Simulation summary

Q: What does rev-vdW-DF2 give for SiH2Cl2/CO-covered δ-Ni2Si(100) (b < a < c, Ni-terminated, 5.7 CO/nm²) (1.05 nm² cell) (remark: the layer rearranges into a higher form than its reference, and a lower one may exist; an adsorbed state may be short-lived)?
A: The closest Si(ads)–Ni(surf) contact is 2.24 Å, the closest H(ads)–Ni(surf) contact is 1.56 Å, the d_Cl–Si of the adsorbed species is 2.06 Å and the largest Si-H bond length inside the adsorbate is 1.77 Å.